According to r²SCAN, rhombohedral AlBN<sub>2</sub> (#160) ((0001) biaxial strain, ε = +1%) has a (0001) out-of-plane strain of -0.279 %. According to CHGNet 0.3.0 (machine-learned potential), a nanosheet of C (-0.5% in-plane biaxial strain) has an E(ε) − E(0) of 1.561 meV per atom and an average in-plane stress (tensile positive) of -1.997 N/m. At the SevenNet-l3i5 (machine-learned potential) level, 2H-GaSb ([11-20] axis strained by +2.4%, remaining dimensions unchanged) shows an E(ε) − E(0) of 2.729 meV per atom and a σ<sub>uniaxial</sub> (tensile > 0) of 1.227 GPa. According to PBE+U, tetragonal Li<sub>3</sub>Ni<sub>4</sub>O<sub>4</sub>F<sub>3</sub> (#139) has a volume of 9 Å³/atom.